DFT-PBE run on Bi2S3, nanosheet, +3.6% biaxial strain in its plane finished: ionisation energy = 6.56 eV
DFT (r2SCAN) run on MoO2, nanosheet, +4% biaxial strain in its plane finished: ionisation energy = 6.62 eV
DFT-PBEsol run on CrGeTe3, nanosheet finished: ionisation energy = 4.87 eV
MS2 run on LaLuGeI2, nanosheet (remark: doubtful) finished: ionisation energy = 4.60 eV
DFT-PBE run on Sn4Se4TeS3, nanosheet, on the lattice of Zr4Se4TeS3 finished: ionisation energy = 5.77 eV
PBEsol+SOC run on PtSe2, nanosheet, -0.75% biaxial strain in its plane finished: ionisation energy = 5.46 eV
DFT-PBEsol run on WO2, nanosheet finished: ionisation energy = 6.32 eV
DFT-PBE run on Ge2PBr, nanosheet, +2.4% uniaxial strain along a shortest lattice vector finished: ionisation energy = 5.53 eV